monoclinic CdCuO6Se2 [P2_1/c] was studied in DFT-r2SCAN, where its cell parameter a equals 7.495 Å, its b-axis length equals 10.497 Å, its cell length c equals 7.285 Å and its beta equals 93.77 deg.